Computed values

tetragonal (P42/nmc) HfO2 with N on 3.12% of the anion sites and compensating vacancies on 1.56% of the O sites, clamped to the polar phase's (001) plane at -2% biaxial strain, in its own lowest orientation, Hf32O61N2 cell
functional: r2SCAN+rVV10
remark: the tetragonal cell is distorted, and is tetragonal only on average
Q$_{Bader}$(Hf), mean: 2.72 e
Q$_{Bader}$(O), mean: -1.37 e
Q$_{Bader}$(N), mean: -1.80 e

antipolar orthorhombic (Pbca) Hf0.5Zr0.5O2 with S on 1.56% of the anion sites, stress-free, one quasi-random Hf16Zr16O63S cell
functional: r2SCAN+rVV10
Q$_{Bader}$(Hf), mean: 2.72 e
Q$_{Bader}$(Zr), mean: 2.69 e
Q$_{Bader}$(O), mean: -1.35 e
Q$_{Bader}$(S), mean: -1.14 e